r²SCAN predicts that tetragonal Ba2PtIrN2 in P4_2/mnm has a calculated density of 9.12 g/cm^3, a ΔE vs. competing phases of -37 meV/atom, an E_coh of 5.16 eV per atom and a total density of states (TDOS) at EF of 0.37 per eV per atom.

r2SCAN+rVV10 gives rhombohedral LiGeBO4 in R-3 a calculated density of 3.72 g/cm^3 and an E_coh of 5.53 eV per atom.